Simulation summary

Within vdW-DF2, CF2 adsorbed on TiN(111), with a full layer of F in the places of the next N (coverage 1.08 per nm², intact) (remark: an idealized termination; a bond of the surface opens) is found to have a min. d(C–Ti), adsorbate C to surface Ti of 2.19 Å.